Simulation summary

1. tetragonal Ho<sub>2</sub>Au<sub>2</sub>In (No. 127): r²SCAN Au–Au nearest-neighbor distance 2.88 angstrom, shortest Ho–Au bond length 2.91 angstrom, shortest Au–In bond length 3.10 angstrom
2. monoclinic Mn<sub>2</sub>FeC (No. 14): r²SCAN mean Bader atomic volume of manganese 10.3 Å^3, mean Bader atomic volume of iron 11.1 Å^3, mean Bader atomic volume of carbon 9.5 Å^3
3. tetragonal Ca<sub>5</sub>AuGa<sub>4</sub> (No. 123): r²SCAN interband contribution to ε<sub>2</sub> at 3 eV 7.3, interband contribution to ε<sub>2</sub> at 5 eV 4.4
4. tetragonal Tl<sub>2</sub>CdF<sub>4</sub> (No. 139): r²SCAN m<sub>e</sub>* 0.57 m0
5. orthorhombic ScTi<sub>3</sub> (No. 25): r²SCAN heat of formation 0.08 eV atom⁻¹
6. Ag2CdSiTeS3 (Cm): GW (G0W0 from r²SCAN) calculated energy band gap 1.67 eV
7. tetragonal VRu<sub>2</sub>Rh (No. 123): r²SCAN V/N 13.4 Å3/atom
8. orthorhombic Sr<sub>3</sub>RuN<sub>3</sub> (No. 63): r²SCAN elastic stiffness C11 152 GPa, elastic stiffness C12 48.3 GPa, elastic stiffness C13 38.9 GPa, elastic stiffness C22 144 GPa, elastic stiffness C23 33.8 GPa, elastic stiffness C33 174 GPa
9. cubic MgMnRh<sub>2</sub> (No. 225): r²SCAN net magnetization 0.00 μB per atom
10. rhombohedral Ca<sub>2</sub>Cu<sub>5</sub>Au<sub>12</sub> (No. 166): r²SCAN ħω_p 5.47 eV, rms electron group velocity at E<sub>F</sub> 8.63 ×10⁵ m/s, interconnect figure of merit ρλ 15.0 ×10⁻¹⁶ Ω m², minimum plasma frequency 4.70 eV, largest principal plasma frequency 6.74 eV, product of resistivity and electron mean free path along the most favourable axis 10.6 ×10⁻¹⁶ Ω m²
11. TiZn<sub>2</sub> Laves phase: r²SCAN unscreened Drude plasma energy 3.56 eV, lowest principal unscreened plasma frequency 3.33 eV, lowest-energy plasmon 14.53 eV, −Re(ε)/Im(ε) at a wavelength of 633 nm 0.18, solar absorptance of an opaque sample 42 %, visible light transmittance of a 10 nm film 26 %
12. monoclinic SrBiF<sub>5</sub> (No. 15): r²SCAN shifted to the HSE06 gap long-wavelength refractive index 1.69, ε<sub>∞</sub> 2.86, real refractive index (589 nm) 1.71, static electronic birefringence 0.025, 589 nm birefringence 0.025, constringence 47